formula, symmetry, case, method, result
Gd₃Ag₂In, No. 164, -, r2SCAN, maximum local moment m_max 7.37 μ_B; saturation magnetization 1.75 T; unsigned degree of spin polarisation at E_F 57 %; energy change from FM to the most stable non-FM ordering 5 meV per magnetic atom
CuMn(CO₃)₂, No. 2, start: HSE06, spin-polarised G0W0 from HSE06, energy of the lowest unoccupied d state relative to the CBM (G0W0 on HSE06) 0.00 eV